Computed values

With r2SCAN molecular dynamics, we obtain for the recoil ejection of H from the surface of clean W(110) + 14.2 H/nm² (kick along the outward normal to the H atom, which has 3 H-W bonds to the surface and is outermost, 0.85 nm² cell at 0 K) (remark: not checked against measurements) an estimated outward translational energy of the desorbed H atom after a recoil of 3.294 eV of 0.08 eV and an estimated outward translational energy of the desorbed H atom after a recoil of 4.682 eV of 1.51 eV.